Calculated properties

At the DFT (PBEsol) level, an ultrathin sheet of ScBiSb2Se6 (remark: doubtful) shows an ionization potential (IP) of 5.81 eV.
According to DFT (PBE), WMoO6 (No. 99) (+2% biaxial strain in the (001) plane, other dimensions held) has an E_strain of 15.68 meV/atom and a mean in-plane stress (negative in compression) of 8.764 GPa.